[DFT-HSE06] hexagonal Hf5Ge3 (P6_3/mcm, hexagonal), hafnium-site magnesium (Mg(Hf)) (15-fold site), 1 in 20: ΔE_sub = 1.17 eV
[DFT-HSE06] NaMg2InSe4 (I-42m), (100) surface, 6.2 Å film: CBM depth below vacuum = 3.72 eV